{"formula": "aluminum (Al)", "sg": "Fm-3m, no. 225", "case": "cleavage fracture along a (111) sheet of B_i defects, Γ_B = 3.63 nm⁻² (1 per 4 primitive 2D cells), cell charge q = 0, cleaved between atomic planes spaced by 2.30 Å", "xc": "RPBE on rescaled r²SCAN geometries", "remark": "not checked against measurements", "change in the relaxed work of separation per B atom (its segregation energy from the crystal to the new surface, negative if it embrittles) [eV]": -0.04, "relative change in the relaxed work of separation (from the pure crystal's) [%]": -1.4, "relaxed work of separation (both faces together) [J/m²]": 1.492}